ordered W0.5Mo0.5SSe (P-6m2), -2% axial strain in the [1-100] direction | PBE+D3(BJ) | volume: 18.3 Å³ per atom